Simulation summary

With r2SCAN meta-GGA, we obtain for Hf₁₇Pd₁₇Sn₁₆H₄ (I4̄) an average volume per atom of 20 A^3/atom.
With r2SCAN meta-GGA, we obtain for LiBiMgO4 (Imma) an average volume per atom of 12 A^3/atom.
Calculations on silicon monoselenide (Pnma) with vdW-DF-cx yield an average volume per atom of 21 A^3/atom.
With r2SCAN meta-GGA, we obtain for Cr₂Ti₂CN₃ (P4/mmm) an average volume per atom of 9 A^3/atom.